Relaxed structures from a DFT study of interstitial O near the interface of orthorhombic HfO2(100) on amorphous SiO2

They can include metastable forms and reference structures, such as a clean host or a free molecule. Learned potentials proposed many of the starting structures, and made any amorphous part.

A periodic cell (Hf50O175Si37), relaxed in r2SCAN:
262
Lattice="11.2608 0 0 0.0512 11.2991 0 0 0 25.829" pbc="T T T"
O 9.629 7.993 0.003
O 11.147 10.24 0.028
O 6.69 1.094 0.128
O 2.854 6.028 0.171
O 4.913 7.656 0.218
O 9.257 1.921 0.298
O 0.321 6.776 0.327
O 7.218 8.854 0.268
O 4.843 4.158 0.413
O 2.434 10.931 0.385
Hf 2.391 1.853 0.941
Hf 9.06 4.128 0.947
Hf 1.073 4.968 0.949
Hf 3.531 9.309 1.087
Hf 11.239 8.592 1.182
Hf 6.793 10.706 1.242
Hf 5.863 2.806 1.343
Hf 4.603 5.887 1.289
Hf 10.413 0.625 1.428
Hf 8.185 7.395 1.402
O 8.743 10.711 1.738
O 4.213 1.605 1.775
O 10.852 3.697 1.834
O 6.542 6.198 1.868
O 1.838 8.432 1.892
O 0.939 1.1 2.44
O 7.658 3.332 2.407
O 2.006 3.406 2.427
O 5.311 10.06 2.389
O 8.849 5.599 2.571
O 4.14 7.888 2.643
O 9.885 7.912 2.55
O 6.457 1.024 2.706
O 3.205 5.578 2.663
O 10.985 10.203 2.669
O 0.712 6.112 2.947
O 5.279 4.002 3.028
O 7.474 8.63 2.999
O 3.011 10.678 3.014
O 9.755 1.628 3.108
Hf 4.589 0.524 3.593
Hf 0.254 2.85 3.602
Hf 7.023 5.108 3.635
Hf 2.404 7.307 3.612
Hf 9.232 9.666 3.706
Hf 7.908 1.821 4.001
Hf 3.404 4.069 4.009
Hf 10.258 6.289 4.012
Hf 5.624 8.563 3.953
Hf 1.254 10.843 3.968
O 3.468 1.97 4.445
O 10.286 4.225 4.51
O 5.789 6.502 4.477
O 1.232 8.754 4.5
O 8.052 11.061 4.515
O 0.493 1.292 4.999
O 7.253 3.565 5.036
O 9.515 8.084 5.045
O 5.032 10.321 5.003
O 2.723 5.817 5.117
O 1.654 3.548 5.212
O 8.424 5.812 5.203
O 3.91 8.06 5.237
O 10.661 10.344 5.249
O 6.127 1.302 5.277
O 9.109 2.03 5.744
O 4.632 4.259 5.718
O 0.156 6.515 5.73
O 6.901 8.789 5.684
O 2.443 11.051 5.71
Hf 2.275 1.804 6.26
Hf 9.064 4.08 6.274
Hf 4.544 6.337 6.268
Hf 0.057 8.606 6.261
Hf 6.808 10.856 6.25
Hf 10.31 0.638 6.586
Hf 5.81 2.881 6.621
Hf 8.073 7.403 6.59
Hf 3.622 9.648 6.594
Hf 1.351 5.124 6.657
O 6.388 6.194 7.113
O 1.897 8.531 7.129
O 4.09 1.742 7.168
O 10.887 3.967 7.16
O 8.619 10.802 7.155
O 0.813 1.139 7.556
O 9.851 7.936 7.629
O 5.378 10.202 7.63
O 7.591 3.421 7.672
O 3.145 5.64 7.687
O 8.737 5.662 7.835
O 4.251 7.941 7.829
O 10.972 10.185 7.816
O 6.468 1.144 7.886
O 1.975 3.385 7.924
O 0.759 6.249 8.346
O 7.491 8.531 8.326
O 9.729 1.757 8.39
O 5.247 3.918 8.423
O 3.053 10.785 8.363
Hf 4.704 0.646 8.925
Hf 0.175 2.896 8.94
Hf 6.92 5.188 8.906
Hf 2.491 7.409 8.866
Hf 9.17 9.722 8.87
Hf 1.206 10.797 9.13
Hf 7.849 1.89 9.223
Hf 10.162 6.418 9.18
Hf 3.419 4.03 9.342
Hf 5.664 8.672 9.263
O 1.183 8.736 9.64
O 5.671 6.57 9.667
O 10.297 4.386 9.831
O 8.141 11.196 9.897
O 0.719 1.252 10.043
O 3.535 1.964 9.976
O 2.728 5.823 10.244
O 9.555 8.168 10.228
O 5.102 10.435 10.229
O 7.371 3.645 10.382
O 8.36 5.97 10.404
O 10.641 10.398 10.384
O 3.855 8.173 10.5
O 6.15 1.457 10.55
O 1.616 3.55 10.618
O 9.418 2.13 10.786
O 6.919 8.893 10.931
O 4.684 4.306 11.03
O 11.266 6.566 11.012
O 2.224 10.801 11.107
Hf 4.456 6.398 11.421
Hf 0.142 8.645 11.421
Hf 2.181 1.553 11.485
Hf 9.027 4.293 11.518
Hf 6.687 10.912 11.598
Hf 9.94 0.327 11.842
Hf 1.248 5.277 11.834
Hf 8.201 7.574 11.836
O 8.783 2.201 12.14
Hf 5.919 3.036 12.091
O 6.362 6.383 12.162
O 1.825 8.2 12.283
Hf 3.339 9.492 12.294
O 10.849 3.993 12.479
O 8.421 10.771 12.532
O 0.311 1.467 12.599
O 3.041 5.781 12.816
O 3.478 0.944 12.921
O 9.902 8.136 12.878
O 8.756 5.803 12.986
O 11.014 10.267 12.996
O 6.111 1.231 13.073
O 4.587 7.758 13.135
O 5.186 10.329 13.052
O 1.908 3.259 13.239
O 7.319 3.895 13.275
Si 0.292 2.866 13.388
O 4.529 3.353 13.545
O 7.279 8.291 13.531
Si 6.071 7.27 13.561
Si 4.809 0.49 13.742
O 0.83 5.831 13.769
Si 10.343 9.194 14.041
Si 7.754 5.208 14.159
O 2.715 9.834 14.17
Si 2.315 6.09 14.309
Si 3.167 3.468 14.36
O 6.443 6.09 14.647
O 11.008 2.679 14.85
O 0.346 8.633 14.856
O 9.212 9.573 15.132
O 2.915 4.845 15.158
O 2.599 7.4 15.188
Si 1.92 8.877 15.182
O 4.788 0.668 15.369
O 2.85 2.305 15.449
O 8.65 5.012 15.486
O 0.409 0.282 15.956
Si 11.047 1.751 16.173
Si 4.106 1.808 16.336
O 5.033 3.151 16.502
O 9.512 7.347 16.468
O 9.493 1.54 16.572
Si 9.213 8.936 16.637
Si 9.391 5.761 16.725
O 1.844 9.499 16.698
O 10.783 4.984 17.022
Si 0.613 10.453 17.137
O 0.568 2.611 17.297
O 7.48 3.081 17.251
O 7.786 9.154 17.423
O 10.459 9.666 17.398
Si 6.025 3.587 17.705
O 3.692 1.372 17.849
Si 8.659 2.154 17.809
Si 11.05 3.786 18.096
O 6.089 5.159 18.118
O 8.634 5.556 18.123
O 0.95 11.283 18.489
O 7.991 0.946 18.635
O 9.697 3.067 18.669
Si 7.064 8.908 18.884
O 5.56 2.756 19.011
Si 7.322 5.802 18.994
O 5.448 9.056 19.161
Si 4.259 1.85 19.312
O 0.662 4.307 19.323
O 7.294 7.373 19.282
O 1.249 6.891 19.667
Si 8.412 0.096 19.939
O 7.781 9.936 19.909
Si 0.332 10.939 19.942
O 10.045 11.285 19.986
O 4.731 0.551 20.125
O 0.514 9.358 20.087
O 3.288 2.664 20.348
O 7.457 5.061 20.416
Si 1.146 5.424 20.351
O 3.06 8.724 20.377
Si 1.529 8.222 20.555
Si 4.668 8.78 20.579
O 2.619 5.101 20.901
O 0.98 0.475 21.116
O 7.975 0.92 21.233
O 5.069 4.365 21.166
O 5.167 7.425 21.32
Si 3.56 3.906 21.394
O 0.168 5.505 21.645
Si 4.686 0.181 21.704
Si 6.562 4.622 21.683
O 5.045 9.906 21.687
O 1.079 7.916 22.086
O 3.257 0.455 22.343
O 7.198 3.269 22.268
Si 7.232 1.674 22.414
Si 1.686 0.683 22.536
O 5.748 1.055 22.55
O 6.467 5.77 22.826
Si 0.44 6.603 22.813
Si 5.435 7.022 22.87
O 3.381 3.676 22.996
O 1.389 2.159 23.132
O 4.053 6.697 23.628
O 1.23 10.899 23.643
O 10.338 6.768 23.658
O 6.149 8.222 23.722
O 8.099 1.409 23.762
O 1.59 6.188 23.855
Si 2.515 2.865 24.107
Si 2.793 6.959 24.645
O 3.312 1.75 24.942
O 2.617 8.487 25.143
Si 7.895 1.935 25.249
Si 10.127 6.443 25.247
Si 5.847 8.687 25.222
Si 1.134 11.08 25.229
O 1.871 3.591 25.469
O 10.621 4.792 25.497
O 7.401 3.436 25.601
O 5.176 10.114 25.602
O 0.575 1.25 25.746
O 8.582 5.9 25.797

A periodic cell (Hf50O175Si37), relaxed in r2SCAN:
262
Lattice="11.2608 0 0 0.0512 11.2991 0 0 0 25.829" pbc="T T T"
O 9.635 8.019 -0.001
O 11.149 10.262 0.023
O 6.692 1.106 0.13
O 2.867 6.039 0.23
O 4.927 7.651 0.215
O 7.226 8.866 0.243
O 9.263 1.939 0.295
O 4.857 4.173 0.401
O 0.312 6.79 0.353
O 2.443 10.937 0.376
Hf 2.401 1.873 0.934
Hf 9.063 4.149 0.937
Hf 1.073 4.975 0.932
Hf 3.539 9.304 1.061
Hf 11.242 8.619 1.183
Hf 6.798 10.71 1.232
Hf 5.872 2.821 1.337
Hf 4.626 5.886 1.312
Hf 10.42 0.65 1.425
Hf 8.193 7.422 1.395
O 8.749 10.736 1.729
O 4.219 1.63 1.769
O 10.855 3.709 1.824
O 6.563 6.222 1.865
O 1.842 8.456 1.881
O 0.948 1.128 2.438
O 2.015 3.436 2.41
O 7.666 3.353 2.401
O 5.306 10.086 2.372
O 9.887 7.939 2.549
O 8.863 5.621 2.555
O 4.144 7.918 2.63
O 6.463 1.043 2.705
O 3.234 5.607 2.695
O 10.991 10.23 2.662
O 0.724 6.129 2.944
O 5.288 4.035 3.008
O 7.472 8.674 2.975
O 3.013 10.708 3.019
O 9.762 1.646 3.108
Hf 4.591 0.547 3.584
Hf 0.261 2.878 3.595
Hf 7.035 5.135 3.628
Hf 2.41 7.334 3.602
Hf 9.234 9.701 3.697
Hf 5.625 8.596 3.942
Hf 7.913 1.843 3.997
Hf 3.415 4.092 4.014
Hf 10.268 6.314 3.998
Hf 1.258 10.874 3.965
O 3.476 1.992 4.445
O 10.286 4.25 4.493
O 5.793 6.534 4.455
O 1.23 8.783 4.485
O 8.056 11.089 4.512
O 0.498 1.326 5.006
O 7.26 3.593 5.031
O 9.517 8.118 5.035
O 5.035 10.354 4.999
O 2.72 5.847 5.117
O 1.661 3.575 5.194
O 8.425 5.846 5.178
O 3.913 8.092 5.221
O 10.662 10.38 5.238
O 6.139 1.33 5.285
O 9.11 2.054 5.745
O 4.647 4.286 5.704
O 0.15 6.544 5.718
O 6.904 8.827 5.67
O 2.438 11.081 5.712
Hf 4.543 6.367 6.249
Hf 0.061 8.641 6.243
Hf 2.282 1.835 6.255
Hf 9.06 4.112 6.259
Hf 6.817 10.892 6.254
Hf 10.314 0.669 6.586
Hf 5.831 2.904 6.631
Hf 1.351 5.155 6.636
Hf 8.081 7.441 6.565
Hf 3.63 9.683 6.585
O 10.889 3.982 7.125
O 6.387 6.242 7.079
O 1.905 8.549 7.099
O 8.63 10.821 7.147
O 4.099 1.772 7.168
O 0.821 1.173 7.575
O 9.859 7.968 7.62
O 5.384 10.243 7.625
O 7.606 3.459 7.676
O 3.145 5.675 7.669
O 8.734 5.708 7.789
O 4.259 7.982 7.817
O 10.991 10.213 7.793
O 6.492 1.187 7.923
O 1.975 3.414 7.891
O 0.76 6.268 8.326
O 7.496 8.564 8.312
O 9.732 1.761 8.409
O 5.235 3.972 8.39
O 3.054 10.811 8.356
Hf 2.489 7.462 8.836
Hf 9.187 9.739 8.848
Hf 4.712 0.681 8.923
Hf 0.158 2.932 8.91
Hf 6.917 5.238 8.859
Hf 1.207 10.85 9.126
Hf 10.159 6.431 9.155
Hf 7.893 1.949 9.304
Hf 3.41 4.075 9.297
Hf 5.675 8.714 9.255
O 5.674 6.615 9.645
O 1.204 8.793 9.618
O 10.198 4.36 9.733
O 8.213 11.239 9.929
O 3.505 1.986 9.976
O 0.613 1.294 10.093
O 2.746 5.883 10.206
O 9.552 8.184 10.215
O 5.115 10.468 10.218
O 7.232 3.729 10.336
O 10.653 10.397 10.336
O 8.358 5.993 10.371
O 3.864 8.224 10.484
O 6.132 1.477 10.556
O 1.624 3.608 10.569
O 0.042 6.619 10.935
O 6.954 8.944 10.935
O 4.624 4.34 11.004
O 9.046 2.215 11.14
O 2.206 10.86 11.093
Hf 4.465 6.444 11.389
Hf 0.132 8.687 11.399
Hf 2.135 1.615 11.482
Hf 8.907 4.285 11.472
Hf 6.697 10.951 11.613
Hf 9.912 0.435 11.671
Hf 1.305 5.361 11.762
Hf 8.213 7.581 11.825
Hf 5.833 3.051 12.029
O 10.867 4.109 12.067
O 6.367 6.4 12.12
O 1.832 8.221 12.246
Hf 3.333 9.527 12.26
O 0.23 1.498 12.605
O 8.416 11.031 12.568
O 3.082 5.77 12.799
O 3.436 0.966 12.915
O 9.903 8.155 12.868
O 10.959 10.305 12.94
O 8.724 5.819 12.967
O 5.178 10.358 13.024
O 6.064 1.276 13.06
O 7.355 3.843 13.141
O 4.601 7.78 13.101
O 1.833 3.24 13.274
O 10.354 3.797 13.414
O 4.479 3.37 13.521
Si 6.076 7.265 13.534
O 7.282 8.291 13.53
Si 0.303 2.702 13.647
Si 4.779 0.51 13.722
O 0.837 5.842 13.688
Si 10.369 9.229 14.022
Si 7.739 5.156 14.101
O 2.75 9.841 14.162
Si 2.317 6.067 14.263
Si 3.133 3.452 14.364
O 6.423 6.034 14.58
O 0.396 8.66 14.802
O 0.069 2.376 15.143
O 2.643 7.372 15.113
Si 1.971 8.844 15.145
O 2.859 4.825 15.152
O 9.279 9.522 15.189
O 4.779 0.651 15.351
O 2.851 2.289 15.457
O 8.584 4.893 15.45
O 0.443 0.055 16.178
Si 4.112 1.786 16.326
O 9.556 7.189 16.361
Si 11.117 1.512 16.457
O 5.036 3.131 16.477
Si 9.285 8.772 16.644
O 9.522 1.392 16.715
Si 9.385 5.612 16.67
O 1.943 9.3 16.719
O 10.724 4.732 16.969
O 7.478 2.992 17.217
Si 0.705 10.169 17.27
O 7.864 9.001 17.451
O 10.555 9.368 17.487
O 0.546 2.392 17.627
Si 6.038 3.546 17.676
O 3.7 1.342 17.835
Si 8.611 2.067 17.867
O 6.126 5.118 18.08
O 8.661 5.52 18.1
Si 10.975 3.671 18.192
O 1.106 10.945 18.631
O 7.873 0.9 18.697
O 9.592 3.009 18.761
Si 7.102 8.818 18.904
O 5.557 2.741 18.99
Si 7.351 5.735 18.984
O 5.481 8.997 19.161
Si 4.264 1.825 19.297
O 7.302 7.29 19.341
O 0.543 4.348 19.364
O 1.189 6.912 19.725
O 10.05 11.274 19.819
Si 8.409 0.031 19.947
O 7.817 9.854 19.925
Si 0.313 10.861 20.034
O 4.75 0.532 20.111
O 3.284 2.639 20.323
O 3.039 8.73 20.327
O 7.477 4.962 20.389
Si 1.11 5.429 20.378
O 0.408 9.316 20.435
Si 4.652 8.746 20.56
Si 1.538 8.202 20.653
O 2.603 5.075 20.849
O 0.885 0.526 21.149
O 5.061 4.352 21.126
O 8.046 0.814 21.291
O 5.11 7.389 21.322
Si 3.552 3.891 21.358
Si 4.674 0.151 21.686
Si 6.557 4.568 21.654
O 0.185 5.472 21.71
O 5.013 9.874 21.67
O 7.169 3.2 22.233
O 1.286 7.798 22.2
O 3.233 0.458 22.289
Si 7.244 1.609 22.414
Si 1.669 0.702 22.535
O 5.761 0.984 22.541
O 6.469 5.732 22.784
Si 0.503 6.543 22.884
Si 5.425 6.977 22.863
O 3.386 3.671 22.964
O 1.389 2.175 23.139
O 4.06 6.634 23.648
O 1.24 10.909 23.643
O 10.384 6.8 23.675
O 6.142 8.182 23.708
O 8.103 1.397 23.773
O 1.602 6.076 23.959
Si 2.53 2.876 24.098
Si 2.814 6.921 24.673
O 3.325 1.759 24.93
O 2.63 8.462 25.129
Si 5.853 8.677 25.204
Si 1.141 11.097 25.228
Si 7.899 1.945 25.251
Si 10.134 6.466 25.255
O 1.891 3.601 25.463
O 10.622 4.808 25.487
O 7.407 3.448 25.591
O 5.179 10.107 25.576
O 0.586 1.268 25.744
O 8.586 5.924 25.788

A periodic cell (Hf50O175Si37, charge +1, net moment 1 μB), relaxed in r2SCAN:
262
Lattice="11.2608 0 0 0.0512 11.2991 0 0 0 25.829" pbc="T T T"
O 9.629 7.98 0.003
O 11.149 10.234 0.032
O 6.693 1.08 0.134
O 2.856 6.02 0.168
O 4.92 7.647 0.212
O 9.258 1.903 0.301
O 0.319 6.759 0.331
O 7.222 8.843 0.271
O 4.839 4.135 0.431
O 2.436 10.92 0.391
Hf 2.402 1.841 0.935
Hf 9.064 4.112 0.941
Hf 1.075 4.947 0.93
Hf 3.533 9.289 1.072
Hf 11.24 8.579 1.177
Hf 6.794 10.691 1.243
Hf 5.872 2.785 1.349
Hf 4.606 5.879 1.274
Hf 10.418 0.611 1.429
Hf 8.187 7.38 1.397
O 8.747 10.696 1.749
O 4.218 1.584 1.785
O 10.855 3.681 1.838
O 6.544 6.176 1.871
O 1.839 8.417 1.892
O 7.669 3.315 2.417
O 2.013 3.395 2.426
O 5.315 10.052 2.397
O 0.941 1.088 2.458
O 9.887 7.897 2.549
O 8.853 5.582 2.57
O 4.146 7.879 2.638
O 6.466 1.009 2.715
O 3.23 5.566 2.67
O 10.99 10.187 2.672
O 0.721 6.095 2.954
O 7.476 8.611 3.005
O 3.01 10.662 3.036
O 9.762 1.608 3.123
O 5.292 3.96 3.051
Hf 4.59 0.508 3.592
Hf 0.259 2.835 3.597
Hf 7.025 5.088 3.628
Hf 2.407 7.292 3.598
Hf 9.231 9.654 3.699
Hf 5.624 8.551 3.948
Hf 7.915 1.801 4.004
Hf 3.413 4.047 4.002
Hf 10.261 6.272 4
Hf 1.253 10.83 3.972
O 3.455 1.944 4.456
O 10.286 4.204 4.518
O 5.789 6.484 4.477
O 1.233 8.737 4.503
O 8.051 11.042 4.526
O 0.493 1.283 5.038
O 9.519 8.068 5.044
O 5.031 10.307 5.015
O 7.265 3.548 5.054
O 2.724 5.798 5.116
O 1.653 3.533 5.207
O 8.421 5.798 5.194
O 3.912 8.04 5.235
O 6.13 1.288 5.288
O 10.656 10.334 5.255
O 4.637 4.234 5.724
O 0.143 6.493 5.737
O 6.901 8.777 5.693
O 2.426 11.031 5.734
O 9.106 2 5.772
Hf 4.549 6.31 6.248
Hf 0.057 8.59 6.249
Hf 2.272 1.79 6.252
Hf 9.063 4.062 6.265
Hf 6.812 10.845 6.251
Hf 10.316 0.616 6.603
Hf 5.84 2.864 6.627
Hf 1.35 5.108 6.635
Hf 8.078 7.385 6.567
Hf 3.618 9.623 6.583
O 6.39 6.179 7.106
O 1.899 8.486 7.122
O 4.101 1.715 7.153
O 10.884 3.928 7.17
O 8.625 10.77 7.168
O 0.827 1.126 7.634
O 9.847 7.924 7.633
O 5.376 10.188 7.637
O 7.611 3.404 7.708
O 3.141 5.625 7.684
O 8.745 5.644 7.811
O 4.256 7.923 7.833
O 10.991 10.163 7.815
O 6.494 1.138 7.914
O 1.977 3.369 7.897
O 7.484 8.497 8.337
O 9.728 1.696 8.448
O 5.24 3.914 8.415
O 0.756 6.218 8.351
O 3.042 10.747 8.367
Hf 4.692 0.643 8.866
Hf 0.179 2.873 8.92
Hf 6.925 5.17 8.879
Hf 2.484 7.394 8.852
Hf 9.162 9.694 8.861
Hf 1.202 10.788 9.143
Hf 10.156 6.381 9.155
Hf 5.666 8.633 9.246
Hf 7.886 1.886 9.312
Hf 3.407 4.035 9.296
O 1.204 8.742 9.646
O 5.676 6.554 9.668
O 10.26 4.298 9.814
O 3.467 1.936 9.887
O 8.099 11.158 9.942
O 0.533 1.214 10.198
O 2.716 5.811 10.238
O 9.542 8.121 10.211
O 5.074 10.416 10.221
O 10.624 10.341 10.35
O 7.284 3.661 10.399
O 8.371 5.921 10.375
O 6.065 1.453 10.533
O 3.859 8.148 10.506
O 1.598 3.526 10.587
O 4.615 4.259 11.033
O 11.245 6.525 11.002
O 6.951 8.925 10.956
O 2.259 10.845 11.123
O 9.103 2.132 11.154
Hf 4.45 6.367 11.413
Hf 0.098 8.616 11.4
Hf 2.246 1.589 11.485
Hf 9.017 4.236 11.484
Hf 6.564 10.929 11.492
Hf 10.251 0.546 11.658
Hf 1.249 5.261 11.83
Hf 8.198 7.507 11.81
Hf 5.901 3.05 12.084
O 6.364 6.317 12.138
O 1.79 8.198 12.272
Hf 3.325 9.44 12.267
O 10.848 3.94 12.484
O 8.488 11.06 12.585
O 0.468 1.488 12.706
O 3.022 5.811 12.807
O 3.575 1.116 12.889
O 9.857 8.159 12.857
O 10.956 10.282 12.911
O 6.166 1.221 13.039
O 8.781 5.774 12.952
O 5.148 10.362 13.012
O 4.617 7.725 13.128
O 1.976 3.351 13.234
O 7.483 3.776 13.197
O 8.845 0.686 13.448
Si 0.379 2.922 13.447
O 7.284 8.237 13.515
O 4.629 3.462 13.601
Si 6.092 7.194 13.552
Si 4.842 0.525 13.729
O 0.819 5.827 13.764
Si 10.344 9.225 14.005
Si 7.826 5.126 14.127
O 2.717 9.873 14.125
Si 2.3 6.122 14.304
Si 3.234 3.54 14.376
O 6.487 5.978 14.595
O 0.354 8.676 14.801
O 11.072 2.741 14.892
O 9.205 9.591 15.093
O 2.94 4.908 15.169
O 2.593 7.447 15.15
Si 1.922 8.924 15.151
O 4.809 0.696 15.348
O 2.887 2.348 15.421
O 8.722 4.97 15.454
O 0.415 0.309 15.948
Si 11.069 1.779 16.195
Si 4.123 1.833 16.33
O 9.519 7.347 16.404
O 5.048 3.173 16.497
O 9.508 1.583 16.566
Si 9.213 8.935 16.602
Si 9.417 5.762 16.702
O 1.848 9.53 16.665
O 10.812 5.006 17.038
Si 0.612 10.469 17.124
O 7.488 3.103 17.248
O 0.591 2.619 17.33
O 7.79 9.142 17.395
O 10.462 9.667 17.355
Si 6.034 3.603 17.71
O 3.695 1.385 17.831
Si 8.672 2.184 17.81
Si 11.07 3.805 18.114
O 6.089 5.174 18.123
O 8.627 5.576 18.08
O 0.949 11.283 18.48
O 8.01 0.967 18.626
O 9.704 3.099 18.673
Si 7.072 8.911 18.867
O 5.566 2.756 19.003
Si 7.335 5.814 18.984
O 5.455 9.048 19.144
Si 4.26 1.854 19.304
O 0.69 4.313 19.337
O 7.319 7.384 19.282
O 1.28 6.894 19.672
Si 8.421 0.107 19.927
O 7.783 9.952 19.878
Si 0.338 10.934 19.938
O 10.053 11.283 19.977
O 4.721 0.546 20.106
O 0.522 9.352 20.073
O 3.296 2.67 20.342
O 7.476 5.064 20.401
Si 1.171 5.432 20.362
O 3.072 8.744 20.383
Si 1.544 8.229 20.558
Si 4.682 8.784 20.57
O 2.638 5.106 20.924
O 0.991 0.464 21.114
O 7.987 0.923 21.226
O 5.091 4.355 21.163
O 5.171 7.425 21.312
Si 3.581 3.904 21.395
O 0.177 5.513 21.643
Si 4.697 0.181 21.689
Si 6.585 4.625 21.673
O 5.079 9.912 21.671
O 1.088 7.925 22.09
O 3.269 0.436 22.342
O 7.228 3.277 22.264
Si 7.242 1.68 22.403
Si 1.699 0.669 22.533
O 5.75 1.076 22.524
O 6.482 5.774 22.814
Si 0.445 6.61 22.81
Si 5.444 7.02 22.86
O 3.405 3.663 22.998
O 1.406 2.145 23.132
O 4.064 6.691 23.625
O 1.239 10.891 23.646
O 10.343 6.764 23.659
O 6.154 8.22 23.716
O 8.094 1.401 23.759
O 1.592 6.186 23.855
Si 2.534 2.851 24.101
Si 2.801 6.949 24.637
O 3.326 1.739 24.948
O 2.623 8.476 25.145
Si 7.896 1.92 25.247
Si 10.129 6.431 25.242
Si 5.854 8.68 25.216
Si 1.139 11.072 25.229
O 1.881 3.578 25.463
O 10.623 4.774 25.492
O 7.401 3.42 25.61
O 5.181 10.104 25.607
O 0.582 1.241 25.758
O 8.585 5.886 25.797
